F impurity at the Σ5 (210)[001] symmetric tilt grain boundary in face-centered cubic Au, most open Au substitutional site, solute coverage 1/0.76 nm⁻²
functional: DFT-r2SCAN
remark: this method missed its lab check
segregation energy relative to a substitutional site in bulk Au (negative = favorable segregation): -0.06 eV